DFT results

A substitutional Au impurity at the Mg site (next to 2 S and 4 Se) in Mg₅S₄Se (#139) (1/25 substitution) was studied in N12 (remark: doubtful: the moment doesn't fit the electron count, so bands are partly filled on this k-mesh), where its total spin moment per cell equals 0.778 μ_B and its largest local spin magnetic moment μ_spin equals 0.195 μ_B.